DFT results

At the DFT-r2SCAN level, an H atom (of a hydroxyl; nearest O at 0.977 and 2.13 Å; its O has Ga at 2.06 Å (which has 5 O), In at 2.24 Å (4 O), In at 2.30 Å (5 O)) at interstitial H (charge -1; as a hydroxyl; nearest metals Ga at 2.6 Å, In at 2.7 Å, In at 2.9 Å, In at 2.9 Å and Ga at 2.9 Å) in amorphous In-Ga oxide (In:Ga = 1:1) (remark: such values missed their lab check, which had only other elements; a learned potential made the glass; metals trap two of the electrons, and in HSE06 such forms are almost never as stable as charge +1) shows a ²H NMR quadrupolar coupling parameter C_Q of 0.261 MHz and a η (EFG) of 0.03.